Computed values

Compound  Space group  Theory  Remark  Energy of mixing from CrIr3 and CrCo3 in the Pm-3m structure [meV/atom]
Cr2Co3Ir3  Fmmm  MACE-MPA-0 (machine-learned potential)  doubtful: the cell and its end members may not have kept one structure  11.66